First-principles data

Within B2GP-PLYP-D3(BJ)//ωB97X-D3(BJ), the gas-phase dissociative electron attachment e⁻ + TiHF → TiF⁻ + H (remark: not checked against measurements) is found to have an E_th (thermochemical, 0 K) of 1.84 eV.